Computed values

- AlH2(CH3) adsorbed on Al/Co-terminated CoAl(110): rev-vdW-DF2 (remark: this method missed its lab check) adsorption energy (negative if bound) -3.70 eV, formation energy (against Al(s), CH4(g) and H2(g)) -2.11 eV
- amorphous SiO2 with 4.1 OH per nm², reaction O-H* + TiBr4 → O-TiBr3* + HBr, 1.45 nm² cell, gas at 10 Pa: transition-state theory on r2SCAN+rVV10 (remark: not checked against measurements; one patch of a glass that a learned potential made; the slab has a lower form) Arrhenius activation energy of desorption of the gaseous product (250 °C) 0.27 eV, log10 of the prefactor of desorption of the gaseous product in s⁻¹ (250 °C) 15.1, log10 of the rate constant of desorption of the gaseous product in s⁻¹ (250 °C) 12.6
- zinc-blende gallium(III) antimonide, P incorporated on the Ga sublattice (P(Ga)): DD-RSH-CAM (remark: an unsure finite-size correction; a charge may not be stable; spin-orbit coupling matters here, and is left out) transition level above valence band (+2/+1) 0.15 eV, transition level below conduction band (+2/+1) 0.86 eV
- diamond cubic elemental silicon, interstitial Sc atom (Sc(i)), charge +2, spin 1/2, about C3v symmetry, nucleus: Sc with 10 Si at 2.49 to 2.83 Å, part of the defect and with the most spin: r2SCAN on HSE06 geometries net spin on the atom (in its Voronoi cell) 0.307 electrons